DFT (r2SCAN) predicts that a 2D slab of BiSbTe₃ has an ionisation energy of 5.26 eV.
rSCAN predicts that a sheet of SnSb2Te4 (+2% biaxial strain in its plane) has an ionisation energy of 5.13 eV.
HSEsol predicts that a 2D slab of ordered InTe₀.₅Se₀.₅ (under an in-plane biaxial strain of +0.75%) (remark: doubtful: the step to a band edge, which was taken from another method's bands, may not hold here) has an ionisation energy of 5.99 eV.
DFT (PBEsol) predicts that a 2D slab of GaS has an ionisation energy of 6.31 eV.
DFT (LDA) predicts that a sheet of Ga2TeSe (remark: doubtful) has an ionisation energy of 5.21 eV.
MS2 predicts that a 2D slab of GaSe has an ionisation energy of 6.04 eV.
PBEsol+U predicts that a 2D slab of ordered W₀.₅Mo₀.₅O₃ (remark: doubtful) has an ionisation energy of 7.89 eV.
HSE06@PBE gives a sheet of Ge2SSe (+1.2% biaxial strain in its plane) an ionisation energy of 5.11 eV.